formula  symmetry  case  theory  remark  result
Mg-Cu-Al-Zn compound Mg₈Cu₂AlZn  P422  -  DFT (LDA)  -  volume 19 Å³ per atom
cesium yttrium thallium selenide (CsY₂TlSe₄)  P6̄m2  +0.5% uniaxial deformation along [0001]  DFT (r2SCAN)  -  static dielectric constant 15
barium copper telluride (BaCuTe₂)  I4̄m2  -  DFT (r2SCAN)  -  resistivity times mean free path, ρλ (mean over directions) 26.43 10⁻¹⁶ Ω m²; resistivity times mean free path, ρλ (in the basal plane) 36.52 10⁻¹⁶ Ω m²; resistivity times mean free path, ρλ (along c) 17.03 10⁻¹⁶ Ω m²; Poisson's ratio (Hill average) 0.305; longitudinal speed of sound in a polycrystal 3.397 km/s; transverse speed of sound in a polycrystal 1.801 km/s
lithium lanthanum niobium oxide (LiLa₂NbO₆)  P2₁/c  -  r²SCAN+D3(BJ)  -  lowest optical phonon at the zone centre (negative if imaginary) 72.59 cm⁻¹; mean electronic relative permittivity 4.622; long-wavelength refractive index (mean over directions) 2.150
BeCdZn4S2TeSe3  P1  -  DFT (r2SCAN)  -  mean distance from Cd to its 4 nearest neighbours 2.589 Å
Cs-K-Al-Pb compound CsKAl₂Pb₂  P4mm  keeping the CsKIn₂Pb₂ lattice  SCAN+rVV10  doubtful  density of states within about 0.2 eV of the Fermi level 0.325 states/eV per atom
sodium calcium lanthanum hydride (NaCaLaH₆)  P3  -  DFT (PBEsol)  doubtful  electron effective mass 1.46 electron masses
LaLuNSeF  C2/m  -  DFT (PBEsol)  -  static dielectric constant 14